r2SCAN+rVV10 gives 2H-MoTe2 (P63/mmc) with I on 6.25% of the Te sites (1.6×10²¹ cm⁻³) (bulk layered crystal, periodic array of neutral dopants, at the undoped r2SCAN+rVV10 lattice, site symmetry 3m) (remark: not checked against measurements; another form is close in energy, and other methods may prefer it) a mean nearest-neighbor distance of I of 2.744 Å, a displacement of I from the lattice site of 0.21 Å, a mean nearest-neighbor distance of the replaced atom in the undoped host of 2.722 Å, a mean linear lattice strain if the cell were freed of 0.090 %, a lattice strain along c if the cell were freed of 0.436 % and a lattice strain perpendicular to c if the cell were freed of -0.083 %.